Within PET-MAD-S 1.6 (machine-learned potential), orthorhombic ZnPbS2 (Pmmn) is found to have a lowest zone-centre optic mode frequency (negative when imaginary) of -153.2 cm⁻¹.

trigonal CSi7 (P3m1) was studied in GFN1-xTB (tight binding), where its V/N equals 19.3 Å3/atom.

Within PET-MAD-S 1.6 (machine-learned potential), tetragonal InLiO (P4/mmm) (under an applied pressure of 10 GPa) is found to have a lowest zone-centre optic mode frequency (negative when imaginary) of 141.6 cm⁻¹.

hexagonal MoHfS4 (P-6m2) (in the unit cell of MoReS4) was studied in optB88-vdW, where its electronic density of states near the Fermi level (within about 0.2 eV) equals 0.145 states/eV per atom.

Within PBEsol, orthorhombic TiSi (Cmmm) (+2.4% equibiaxial strain in (100), other strain components zero) is found to have a lowest zone-centre optic mode frequency (negative when imaginary) of 105.9 cm⁻¹.

trigonal Nb4SSe7 (P3m1) (under biaxial strain of -2% in the (0001) plane) was studied in LDA (remark: doubtful), where its electronic density of states near the Fermi level (within about 0.4 eV) equals 0.681 states/eV per atom.

Within SevenNet-l3i5 (machine-learned potential), orthorhombic Ba3ZrTi2O9 (Pmm2) is found to have a V/N of 14.2 Å3/atom.

Experiment gives ZnO (P63mc) a bulk modulus of 139.9 GPa (ultrasonics). Within PBEsol, wurtzite ZnO (P6_3mc) is found to have a K0 of 145 GPa.